Simulation summary

Crystal  Functional  Clamped-ion permittivity ε∞ computed with the r2SCAN functional
2H-CuScO2  r²SCAN  5.50